First-principles data

formula & space group & system & method & remark & result & experiment \\
\hline
Ga5AlP2As4 & Pm & - & MACE-MPA-0+D3(BJ) (machine-learned potential) & - & K$_{0}$ 81 GPa & - \\
ordered Hf$_{0.2}$Ti$_{0.8}$SSe & P3m1 & substitutional As on the S site (AsS) (site 3 of 5), 20% As & PBE+D3(BJ) & - & average DOS within approximately ±0.4 eV of the Fermi level 0.327 states/eV per atom & - \\
YScN2 & C2/m & C substituting for N (next to 2 Sc and 4 Y), 6.25% C & DFT-PBEsol & doubtful & total magnetization of the cell 0.422 μ_B; maximum spin magnetic moment on a single atom 0.117 μ_B & - \\
ordered Al$_{0.25}$In$_{0.25}$Ga$_{0.5}$P$_{0.75}$As$_{0.25}$ & Pm & - & PET-OMat-S (machine-learned potential) & - & polycrystalline shear wave velocity 3.095 km/s; elastic-constant Debye temperature T$_{D}$ 360.6 K & - \\
(10$\bar{1}$0)-oriented w-BN surface & - & 11.0 Å film & DFT-r2SCAN & - & electron affinity 2.28 eV & BN (cubic, F-43m): electron affinity = -0.3 eV \\
MnAsPO$_{6}$ & P312 & - & MACE-MPA-0 (machine-learned potential) & - & shear modulus (VRH average) 73.04 GPa; polycrystalline Young's modulus (Hill) 187.5 GPa; frequency of the highest optical mode at Γ in the computed cell 736.0 1/cm; mixing energy relative to MnP$_{2}$O$_{6}$ and MnAs$_{2}$O$_{6}$ in the P$\bar{3}$1m structure -6.668 meV per atom; Voigt-Reuss-Hill Poisson ratio ν$_{VRH}$ 0.283; longitudinal acoustic velocity (polycrystalline average) 7.275 km/s & - \\
Cs$_{4}$ZnCl$_{6}$ & Im$\bar{3}$m & - & DFT-HSE06 & - & theoretical largest energy gap near the Fermi level 5.234 eV; theoretical HOMO-LUMO gap 5.234 eV & - \\
Fe2AsI & P4mm & sheet, 3 layers & rev-vdW-DF2 & - & average nearest-neighbor distance 2.482 Å; vertical distance between the top and bottom atoms 15.92 Å; avg. interlayer spacing 6.140 Å & - \\
(11$\bar{2}$0)-oriented HfVN$_{2}$ surface & P$\bar{6}$m2 & 7.3 Å film & DFT-PBEsol & - & surface energy 2.40 J/m^2 & - \\
(100)-oriented Rh$_{2}$CoNi$_{2}$Al$_{5}$ surface & C2/m & 11.7 Å film & DFT-PBEsol & - & average nearest-neighbor distance 2.425 Å; slab thickness between the outermost nuclei 10.39 Å; minimum nearest-neighbour distance 2.314 Å & - \\
ZrN & P6$_{3}$/mmc & neutral vacant Zr site (VZr), 36-atom cell & DFT-r2SCAN & - & average DOS within approximately ±0.4 eV of the Fermi level 0.263 states/eV per atom & - \\
ordered GaTe$_{0.5}$Se$_{0.5}$ & P$\bar{6}$m2 & substitutional Si on the Ga site (SiGa) (next to 1 Ga and 3 Te), 1 in 16 & PET-OMat-S+D3(BJ) (machine-learned potential) & - & ΔE$_{sub}$ 0.94 eV & - \\
ScBiAlGaO$_{6}$ & R3 & - & DFT-PBEsol & - & formation energy from the elements -2.44 eV per atom & - \\
HPbOBr & Pnma & (100) surface, 7.3 Å film & DFT-PBEsol & - & surface energy 0.32 J/m^2 & - \\
Co2ZnSn & P4/mmm & - & DFT-PBEsol & - & average DOS within approximately ±0.2 eV of the Fermi level 0.658 states/eV per atom; Fermi-surface average of v$_{F}$ 2.589 10⁵ m/s; near-E$_{F}$ spin polarization 10.79 %; maximum spin magnetic moment on a single atom 0.184 μ_B & - \\
(110)-oriented ordered Ge$_{0.5}$Si$_{0.5}$O$_{2}$ surface & C222$_{1}$ & 15.0 Å film & DFT-r2SCAN & - & electron affinity 3.58 eV & - \\
ordered RuGe$_{0.5}$Si$_{0.5}$ & P2$_{1}$ & - & DFT-PBEsol & - & K$_{0}$ 212 GPa & - \\
ZrSiC$_{2}$ & P3m1 & substitutional Bi on the Si site (BiSi) (site 3 of 3), 1 in 9 & DFT-PBE & - & ΔE$_{sub}$ 3.02 eV & - \\
Al$_{4}$InGaSe$_{6}$ & - & two-dimensional structure & MACE-MPA-0+D3(BJ) (machine-learned potential) & doubtful: the cell and its end members may not have kept one structure & enthalpy of mixing from the two-dimensional end members In$_{5}$GaSe$_{6}$ and Al$_{5}$GaSe$_{6}$ of the same structure type 4.630 meV per atom & - \\
Si & - & neutral Si interstitial (Si$_{\mathrm{i}}$), 54-atom cell, from the pure elements & SCC-DFTB (tight binding) & - & formation energy 6.44 eV & - \\
(110)-oriented NbP surface & I4$_{1}$md & 8.2 Å film & DFT-r2SCAN & doubtful: it includes the strain energy of another functional's geometry & surface energy 2.22 J/m^2 & - \\
(110)-oriented zinc-blende HfC surface & - & 3.6 Å film & DFT-PBE & - & average nearest-neighbor distance 2.072 Å; slab thickness between the outermost nuclei 1.588 Å; minimum nearest-neighbour distance 2.072 Å & - \\
WReO$_{6}$ & Cmmm & neutral vacant O site (VO) (site 6 of 6), 24-atom cell & revTPSS & - & average DOS within approximately ±0.4 eV of the Fermi level 0.263 states/eV per atom & - \\
ordered In$_{0.75}$Ga$_{0.25}$Se$_{0.75}$Te$_{0.125}$S$_{0.125}$ & - & two-dimensional structure & DFT-HSE06 & doubtful & ionization potential (IP) 6.25 eV & - \\